DFT results

Calculations on hexagonal Ca₅V₃O₁₃ (P6₃/m) with r²SCAN yield an electron mass (along c) of 4.2 m_e.
With r2SCAN+U, we obtain for monoclinic SrBiCoRuO₆ (Pc) an electron mass (at 18° from the normal to the ab plane) of 2.3 m_e, an electron mass (at 18° from a) of 5.6 m_e and an electron mass (along b) of 7.4 m_e.
Calculations on monoclinic Cs₂RbKI₄ (P2/m) with r2SCAN+rVV10 yield an electron mass (at 6° from the normal to the ab plane) of 0.35 m_e and an electron mass (across that direction) of 0.36 m_e.
Calculations on rhombohedral Ga₃AlO₆ (R3̄) with r²SCAN yield an electron mass (in the ab plane) of 0.30 m_e and an electron mass (along c) of 0.31 m_e.
With r2SCAN+U, we obtain for ordered scheelite-type Bi₃FeMo₂O₁₂ an electron mass (at 13° from the normal to the bc plane) of 3.6 m_e, an electron mass (at 13° from c) of 5.0 m_e and an electron mass (along b) of 29 m_e.
With r2SCAN+U+rVV10, we obtain for trigonal RbTlMoBr₆ (P3̄1c) an electron mass (in the ab plane) of 5.3 m_e and an electron mass (along c) of 5.4 m_e.
With r2SCAN+rVV10, we obtain for trigonal BS (P3̄m1) an electron mass (in the ab plane) of 0.37 m_e and an electron mass (along c) of 0.99 m_e.
Calculations on tetragonal NaCd₂AlSe₄ (I4̄2m) with r2SCAN+rVV10 yield an electron mass (in the ab plane) of 0.17 m_e and an electron mass (along c) of 0.19 m_e.
With r2SCAN+U, we obtain for orthorhombic ZnMnO(AsO₄) (Pnma) an electron mass (along b) of 1.1 m_e, an electron mass (along a) of 1.4 m_e and an electron mass (along c) of 1.4 m_e.
Calculations on orthorhombic Li₃CaCuN₂ (Imma) with r²SCAN yield an electron mass (along a) of 0.14 m_e and an electron mass (along b) of 0.33 m_e.
Calculations on NaAgTcCl6 (P-31c) with r²SCAN yield an electron mass (in the ab plane) of 4.9 m_e and an electron mass (along c) of 5.4 m_e.
With r2SCAN+U, we obtain for CsTl2V3F12 (R-3m) an electron mass (in the ab plane) of 6.4 m_e.
Calculations on orthorhombic HoGaO₃ (Pnma) with r²SCAN yield an electron mass (along a) of 0.40 m_e, an electron mass (along c) of 0.46 m_e and an electron mass (along b) of 0.49 m_e.
Calculations on trigonal Rb₃Pb₂NiF₉ (P3̄m1) with r2SCAN+U yield an electron mass (in the ab plane) of 1.7 m_e and an electron mass (along c) of 1.6 m_e.
With r2SCAN+rVV10, we obtain for triclinic C₁₄H₁₃N₃OS (P1̄) an electron mass (at 18° from [101]) of 1.8 m_e, an electron mass (at 17° from [011]) of 4.4 m_e and an electron mass (at 10° from [11−1]) of 8.7 m_e.
Calculations on K4Pb9 (P21/m) with r²SCAN yield an electron mass (at 6° from the normal to the bc plane) of 0.68 m_e, an electron mass (along b) of 0.83 m_e and an electron mass (at 6° from c) of 1.2 m_e.